DFT results

CuAlSnS4 (I-4), (101) surface
functional: r2SCAN
remark: may be polar
surface energy γ: 0.6 J m⁻²

alpha-BaZr(PO4)2 (C2/m)
functional: r2SCAN
calculated smallest direct gap: 5.01 eV

geikielite (MgTiO3) (R-3), ion: O, by: vacancy, directions: 1
functional: r²SCAN+U (on a learned potential's structures, which DFT didn't relax again where its forces were small, with any size correction from that potential's own relaxations)
O vacancy migration barrier along the lowest-energy path: 0.80 eV

La3CuO6 (P2/m)
functional: r²SCAN+U+rVV10
net magnetic moment μ: 0.0 μB per atom